DFT results

We ran MACE-MPA-0 (machine-learned potential) on the (11-20) surface plane of WNb2CN2 [P3m1, trigonal] (slab thickness = 5.9 Å) and found that its surface energy per unit area is 2.2 J m⁻². We ran PBE on the (001) surface plane of rutile VO2 [P42/mnm, tetragonal] (slab thickness = 7.0 Å) (remark: doubtful: it includes the strain energy of another functional's geometry) and found that its surface energy per unit area is 1.4 J m⁻². When the (11-20) surface plane of Mo2WC3 [P-6m2, hexagonal] (slab thickness = 7.2 Å) is calculated with PET-OMat-S (machine-learned potential), the surface energy per unit area is 3.5 J m⁻². When the (001) surface of C54 TiSi2 [Fddd] (10.7 Å film) is calculated with PBEsol (remark: doubtful: it includes the strain energy of another functional's geometry), the surface energy per unit area is 2.1 J m⁻². We ran EAM (force field) on the (101) surface plane of theta-CuAl2 [I4/mcm, tetragonal] (slab thickness = 3.7 Å) and found that its surface energy per unit area is 1.3 J m⁻². When the (100) surface plane of Al3YN4 [C2/m, monoclinic] (slab thickness = 19.8 Å) is calculated with SCAN (remark: doubtful: it includes the strain energy of another functional's geometry), the surface energy per unit area is 2.1 J m⁻². We ran LDA on the (100) surface plane of Au5Mn2 [C2/m, monoclinic] (slab thickness = 9.0 Å) (remark: doubtful: it includes the strain energy of another functional's geometry) and found that its surface energy per unit area is 2.0 J m⁻². When the (11-20) surface of Cd4S3Se [P3m1] (10.6 Å film) is calculated with PBE, the surface energy per unit area is 0.3 J m⁻². We ran PBEsol on the (11-20) surface plane of CdSnSeTe [R3m, rhombohedral] (slab thickness = 8.7 Å) (remark: doubtful: it includes the strain energy of another functional's geometry) and found that its surface energy per unit area is 0.3 J m⁻². We ran MACE-MPA-0 (machine-learned potential) on the (110) surface of TaMo2 [Fmmm] (5.3 Å film) and found that its surface energy per unit area is 3.1 J m⁻². When the (001) surface plane of Au [Fm-3m, cubic] (slab thickness = 6.1 Å) is calculated with EAM (force field), the surface energy per unit area is 0.9 J m⁻². When Au (fcc, Fm-3m) is measured, the mean surface energy is 1.4 J/m² (solid surface tension). We ran PBE on the (110) surface of Ti3NbN4 [P4/mmm] (10.8 Å film) and found that its surface energy per unit area is 1.2 J m⁻². When the (110) surface plane of rock-salt SrSe (slab thickness = 13.2 Å) is calculated with LAK (remark: doubtful: it includes the strain energy of another functional's geometry), the surface energy per unit area is 0.8 J m⁻². We ran BLYP on the (11-20) surface plane of Al2Co [P-3m1, trigonal] (slab thickness = 4.1 Å) and found that its surface energy per unit area is 1.1 J m⁻². We ran PBE+U on the (010) surface plane of TiZnO3 [Pna21, orthorhombic] (slab thickness = 5.1 Å) (remark: doubtful: it includes the strain energy of another functional's geometry) and found that its surface energy per unit area is 1.1 J m⁻². When the (10-11) surface of CaZn2Sb2 [P-3m1] (3.5 Å film) is calculated with r2SCAN (remark: doubtful: it includes the strain energy of another functional's geometry), the surface energy per unit area is 0.4 J m⁻². We ran SevenNet-0 (machine-learned potential) on the (11-20) surface plane of AlGaP2 [P3m1, trigonal] (slab thickness = 7.8 Å) and found that its surface energy per unit area is 0.7 J m⁻². We ran PET-MAD-S 1.6 (machine-learned potential) on the (110) surface plane of cubic SrF2 (slab thickness = 4.1 Å) and found that its surface energy per unit area is 0.6 J m⁻². Experiment gives SrF2 (fluorite, Fm-3m) a surface energy of 0.356 J/m² (controlled cleavage). When the (010) surface plane of SnBa2 [Pnma, orthorhombic] (slab thickness = 8.5 Å) is calculated with PBE, the surface energy per unit area is 0.5 J m⁻². We ran MACE-MPA-0 (machine-learned potential) on the (11-20) surface plane of LuLa3O6 [P3m1, trigonal] (slab thickness = 3.9 Å) and found that its surface energy per unit area is 0.9 J m⁻². When the (11-20) surface of AuCu2 [P-3m1] (7.0 Å film) is calculated with PET-OMat-S (machine-learned potential), the surface energy per unit area is 1.2 J m⁻². We ran PBE on the (001) surface plane of AgCsCl2 [Cmcm, orthorhombic] (slab thickness = 11.6 Å) and found that its surface energy per unit area is 0.1 J m⁻². We ran PBEsol on the (10-10) surface plane of Sn3SeTe2 [P-3m1, trigonal] (slab thickness = 7.6 Å) and found that its surface energy per unit area is 0.4 J m⁻². We ran PBEsol on the (0001) surface plane of Rh3Si2 [P-3m1, trigonal] (slab thickness = 15.1 Å) and found that its surface energy per unit area is 1.9 J m⁻². We ran r2SCAN on the (11-20) surface of Ti [P6/mmm] (9.1 Å film) (remark: doubtful: it includes the strain energy of another functional's geometry) and found that its surface energy per unit area is 2.3 J m⁻². In the lab, Ti (phase not stated) shows a mean surface energy of 1.69 J/m² (at the melting point). When the (001) surface plane of Ni4Fe [Immm, orthorhombic] (slab thickness = 6.1 Å) is calculated with LDA, the surface energy per unit area is 3.0 J m⁻². We ran PBEsol on the (110) surface plane of chalcopyrite GaCuSe2 [I-42d, tetragonal] (slab thickness = 5.9 Å) and found that its surface energy per unit area is 0.4 J m⁻². We ran PET-OMat-S (machine-learned potential) on the (001) surface of CrB-type YbSi [Cmcm] (3.8 Å film) and found that its surface energy per unit area is 1.3 J m⁻². We ran PBE on the (110) surface plane of NiPtGeSi [P4mm, tetragonal] (slab thickness = 9.5 Å) and found that its surface energy per unit area is 0.6 J m⁻². We ran r2SCAN on the (010) surface plane of TiZrO4 [P21212, orthorhombic] (slab thickness = 5.1 Å) (remark: doubtful: it includes the strain energy of another functional's geometry) and found that its surface energy per unit area is 1.2 J m⁻². We ran r2SCAN+D3(BJ) on the (11-20) surface plane of Ga3ScC3 [P-6m2, hexagonal] (slab thickness = 5.1 Å) (remark: doubtful: it includes the strain energy of another functional's geometry) and found that its surface energy per unit area is 1.0 J m⁻². When the (001) surface plane of rock-salt ScSb (slab thickness = 14.7 Å) is calculated with RPBE (remark: doubtful: it includes the strain energy of another functional's geometry), the surface energy per unit area is 0.4 J m⁻².